Calculated properties

According to r²SCAN+rVV10, SnLiBr3 [#161] has a ρ of 4.22 g/cc, an energy above the convex hull of competing phases of 25 meV atom⁻¹ and a cohesive energy per atom of 3.08 eV/atom.

According to r²SCAN, Ag2Pd5Si3 [#1] has a ρ of 9.28 g/cc, an energy above the convex hull of competing phases of 36 meV atom⁻¹, a cohesive energy per atom of 4.50 eV/atom and a total density of states (TDOS) at EF of 0.18 per eV per atom.

According to r²SCAN, ZrCaO [#129] has a ρ of 4.79 g/cc, an energy above the convex hull of competing phases of 45 meV atom⁻¹, a cohesive energy per atom of 5.64 eV/atom and a total density of states (TDOS) at EF of 0.58 per eV per atom.

At the r²SCAN level, SnMn5 [#189] shows a ρ of 6.86 g/cc, an energy above the convex hull of competing phases of 45 meV atom⁻¹, a cohesive energy per atom of 3.23 eV/atom and a total density of states (TDOS) at EF of 0.70 per eV per atom.

According to r²SCAN, BaGe2O4 [Pna21] has a ρ of 4.47 g/cc, an energy above the convex hull of competing phases of 78 meV atom⁻¹ and a cohesive energy per atom of 5.13 eV/atom.

At the r²SCAN+U level, ScFeZn7O10 [#160] shows a ρ of 5.37 g/cc and an energy above the convex hull of competing phases of 12 meV atom⁻¹.

At the r²SCAN+rVV10 level, rhombohedral antimony selenide (spin-paired calculation) shows a ρ of 5.87 g/cc and a cohesive energy per atom of 3.01 eV/atom. In the lab, Sb2Se3 (Pnma) shows a cohesive energy of 2.82 eV per atom (heats of formation). In the lab, Sb2Se3 (orthorhombic, Pnma) shows a density of 5.8 g/cm³.

At the r²SCAN level, LaZnO2 [P4mm] shows a ρ of 6.62 g/cc, an energy above the convex hull of competing phases of 87 meV atom⁻¹, a cohesive energy per atom of 5.39 eV/atom and a total density of states (TDOS) at EF of 0.05 per eV per atom.

At the r²SCAN level, InZr2SiN5 [Pnma] shows a ρ of 5.85 g/cc, an energy above the convex hull of competing phases of 135 meV atom⁻¹ and a cohesive energy per atom of 5.87 eV/atom.

According to r²SCAN+rVV10, OsSe6 [#1] has a ρ of 6.89 g/cc, an energy above the convex hull of competing phases of 41 meV atom⁻¹, a cohesive energy per atom of 3.63 eV/atom and a total density of states (TDOS) at EF of 0.06 per eV per atom.

At the r²SCAN+U level, VRuTi8Na2O22 [#1] shows a ρ of 4.18 g/cc and an energy above the convex hull of competing phases of 118 meV atom⁻¹.

According to r²SCAN+U, ReTi2La4O12 [#148] has a ρ of 7.18 g/cc and an energy above the convex hull of competing phases of 58 meV atom⁻¹.

At the r²SCAN level, PbBa4C3 [#12] shows a ρ of 5.03 g/cc, an energy above the convex hull of competing phases of 17 meV atom⁻¹ and a cohesive energy per atom of 4.57 eV/atom.

At the r²SCAN level, Mo5Y [#14] shows a ρ of 8.67 g/cc.

At the r²SCAN level, Mg2MnWN4 [P3m1] shows a ρ of 7.58 g/cc, an energy above the convex hull of competing phases of 20 meV atom⁻¹, a cohesive energy per atom of 5.17 eV/atom and a total density of states (TDOS) at EF of 0.03 per eV per atom.

According to r²SCAN+rVV10, Ge3As2Se3 [#123] has a ρ of 6.03 g/cc, an energy above the convex hull of competing phases of 246 meV atom⁻¹, a cohesive energy per atom of 3.27 eV/atom and a total density of states (TDOS) at EF of 0.38 per eV per atom.